Calculated properties

## Cs2Pb2S3 (R32)
r2SCAN results
ρ_calc: 4.35 g cm⁻³
E_coh: 3.16 eV atom⁻¹